At the CCSD(T)//ωB97X-D3(BJ) level, the dissociative attachment process e + ClO₂F → F⁻ + ClO₂ in the gas phase (remark: not checked against measurements) shows a thermochemical threshold at 0 K of -1.24 eV.
According to ωB97M-V//ωB97X-D3(BJ), e + IrOCl₃ → O + IrCl₃+ + 2e (dissociative ionization, gas phase) (remark: not checked against measurements; a ground state's spin is unsure) has a thermochemical threshold at 0 K of 13.24 eV.